Simulation summary

Q: What does rev-vdW-DF2//r2SCAN+rVV10 give for the etch step (*Ge)2GeF2 + HF(g) + H2O(g) → (*Ge)GeF3 + *GeH + H2O(g) (HF breaking the Ge-Ge back bond, with H2O as the proton's relay; once the site has reacted with 1 HF) on slab of Ge(111) whose top-layer atoms are each capped with one H (1.25 nm² cell) (remark: not checked against measurements)?
A: The pre-reaction coadsorption energy of the two molecules (negative values indicate binding) is -0.93 eV, the E(separated products) − E(separated reactants) is 0.01 eV, the final-state energy relative to the separated reactants (products still adsorbed) is -0.20 eV and the desorption energy E_des of the volatile product is 0.22 eV.